Simulation summary

Crystal	Space group	Functional	Result
Cl₆GaSnTi	No. 5	r2SCAN+U+rVV10	mean energy of the filled tin 5s states measured from the valence band edge -5.15 eV; per-atom electron population of the occupied Sn(5p) states 1.3; per-atom electron population of the occupied Cl(3p) states 5.4; mean energy of the filled chlorine 3p states measured from the valence band edge -3.40 eV
Ag₂Ba₂NpS₅	No. 12	r2SCAN+rVV10	mean energy of the filled neptunium 5f states measured from the valence band edge -1.02 eV; per-atom electron population of the occupied S(3p) states 5.0; mean energy of the filled sulfur 3p states measured from the valence band edge -2.51 eV
TlMnSbSe3	P21/m	r2SCAN+rVV10	mean energy of the filled antimony 5s states measured from the valence band edge -8.29 eV; per-atom electron population of the occupied Sb(5p) states 2.4; per-atom electron population of the occupied Se(4p) states 4.6; mean energy of the filled selenium 4p states measured from the valence band edge -2.62 eV
BaP₂Sn₂	No. 105	r2SCAN+rVV10	mean energy of the filled phosphorus 3p states measured from the valence band edge -2.03 eV
ordered Rb₁.₅Na₀.₅CeTe₃	No. 12	r2SCAN+rVV10	mean energy of the filled tellurium 5s states measured from the valence band edge -9.41 eV; per-atom electron population of the occupied Te(5p) states 4.7; mean energy of the filled tellurium 5p states measured from the valence band edge -0.99 eV
Cs₂I₅STa	No. 107	r2SCAN+rVV10	mean energy of the filled iodine 5p states measured from the valence band edge -1.80 eV
AgPaCl6	C2/m	r2SCAN+rVV10	mean energy of the filled chlorine 3p states measured from the valence band edge -2.64 eV
Ag₂BaSe₃SiTe	No. 1	r2SCAN+rVV10	mean energy of the filled tellurium 5s states measured from the valence band edge -11.77 eV; per-atom electron population of the occupied Te(5p) states 4.7; mean energy of the filled tellurium 5p states measured from the valence band edge -3.24 eV; per-atom electron population of the occupied Se(4p) states 4.8; mean energy of the filled selenium 4p states measured from the valence band edge -3.66 eV
Ca2Cu2ThS5	C2/m	r2SCAN	mean energy of the filled sulfur 3p states measured from the valence band edge -3.09 eV
CuGd₂NaS₄	No. 63	r2SCAN	mean energy of the filled sulfur 3p states measured from the valence band edge -2.80 eV
AgLi₃Pu₂S₆	No. 12	r2SCAN	mean energy of the filled sulfur 3p states measured from the valence band edge -2.43 eV
Br₂Cs₅S₄Sb	No. 38	r2SCAN+rVV10	mean energy of the filled sulfur 3p states measured from the valence band edge -0.94 eV; per-atom electron population of the occupied Br(4p) states 5.8; mean energy of the filled bromine 4p states measured from the valence band edge -1.36 eV